Simulation summary

ZrTi4Mn (P-1) by SCAN+rVV10 → average DOS within approximately ±0.4 eV of the Fermi level 0.895 states/eV per atom